| compound | space group | system | functional | result |
|---|---|---|---|---|
| MoWCoNi2Si4 | C2 | C2 ordering, 100% unlike pairs | r²SCAN | density of states within about 0.4 eV of the Fermi energy 0.455 states/eV per atom; energy per atom referenced to the Cm atomic arrangement -0.788 meV/atom |
| VSb3Te8 | R-3m | - | LDA | density of states within about 0.4 eV of the Fermi energy 0.670 states/eV per atom; spin polarisation of the electronic states near the Fermi level 10.53 %; maximum spin magnetic moment on a single atom 1.245 Bohr magnetons |